PBEsol on HSE06 geometries run on monoclinic zirconium dioxide, Cl_O-Ca_Zr complex, charge -2, spin 1/2, on the O site with 3 Zr at a mean 2.09 Å, about C1 symmetry, nucleus: Zr with 7 O at 2.07 to 2.29 Å, 3.11 Å from the atom with the most spin (remark: hardly checked against measurements for such a metal; much of the isotropic part may be the PAW potential's error; the isotropic part is numerically unsure by about 3 MHz; the orbital term is left out, and may be large; the isotropic part lacks core polarization) finished: ⁹¹Zr Fermi contact term A_iso = 24.9 MHz